We ran r2SCAN on a neutral Se vacancy (site 7 of 7) in Cd7HgSe7Te in Cm (32-atom cell, from the pure elements) and found that its defect formation enthalpy ΔH_f is 3.11 eV.